First-principles data

With PBE, we obtain for tetragonal Cu2CdTiTe4 in I-42m, No. 121 (remark: doubtful) an electron effective mass of 0.76 m0.
Calculations on hcp Cd ((10-10) in-plane biaxial strain of -4.5%) with PBEsol yield a density of states within about 0.2 eV of the Fermi energy of 0.308 states/eV per atom and an average of the two in-plane principal stresses (tension taken as positive) of -3.485 GPa.
With PBEsol, we obtain for tetragonal TaO2F in P4/mmm, No. 123 (uniaxial [110] strain of +1.5%, laterally clamped) an elastic strain energy of 3.645 meV per atom and a longitudinal stress in uniaxial tension (+) or compression (−) of 5.588 GPa.
Calculations on rhombohedral PbZnSe2 in R-3m, No. 166 with LDA (remark: doubtful) yield a density of states within about 0.2 eV of the Fermi energy of 0.061 states/eV per atom.
With PBE+D3(BJ), we obtain for 1T-SnS2 ((0001) in-plane biaxial strain of +0.8%) an ε_⊥ (normal to the (0001) plane) of -0.717 %.
With PET-OMat-S (machine-learned potential), we obtain for EuSrO2 in P2/m (+2.4% uniaxial strain along [001]) an atomic volume of 17.2 Å^3/atom.
Calculations on monoclinic ordered CdS0.25Se0.25Te0.5 in Pm, No. 6 with RPBE yield an atomic volume of 33.2 Å^3/atom.
Calculations on trigonal AuCuSn2 in P-3m1, No. 164 ([0001] axis strained uniaxially by -2.4%) with PET-OMAD-S (machine-learned potential) (remark: without LO-TO splitting) yield a highest-frequency Γ mode without LO–TO splitting of 238 cm^-1.
Calculations on trigonal ordered AlAs0.5Sb0.5 in P3m1, No. 156 with PBE+D3(BJ) yield an atomic volume of 26.0 Å^3/atom.
Calculations on orthorhombic NbMo3Se8 in Pmm2, No. 25 ([001] axis strained uniaxially by +3%) with r²SCAN+D3(BJ) (remark: doubtful) yield a density of states within about 0.4 eV of the Fermi energy of 0.252 states/eV per atom.
With WC, we obtain for monoclinic ordered Hf0.375Zr0.625Si in Pm, No. 6 (in the unit cell of Hf3Ti5Si8) a density of states within about 0.4 eV of the Fermi energy of 0.254 states/eV per atom.
Calculations on trigonal MnSnNP in P3m1, No. 156 ([1-100] axis strained uniaxially by -0.5%) with MACE-MPA-0 (machine-learned potential) yield an elastic strain energy of 0.058 meV per atom and a longitudinal stress in uniaxial tension (+) or compression (−) of -0.238 GPa.
With LDA, we obtain for HgSnS2 in P-6m2 an atomic volume of 28.1 Å^3/atom.
With PET-MAD-S 1.6 (machine-learned potential), we obtain for orthorhombic PdAuSn8 in C222, No. 21 an atomic volume of 24.9 Å^3/atom.
With PBE, we obtain for orthorhombic WMo2 in Fmmm, No. 69 ((001) in-plane biaxial strain of -0.75%) a density of states within about 0.2 eV of the Fermi energy of 0.546 states/eV per atom, a Fermi-surface average of v_F of 7.635 10⁵ m/s, an elastic strain energy of 2.734 meV per atom and an average of the two in-plane principal stresses (tension taken as positive) of -3.538 GPa.
Calculations on tetragonal BaPbNb2O6 in P4/mmm, No. 123 with PBE yield a bulk elastic modulus of 173 GPa.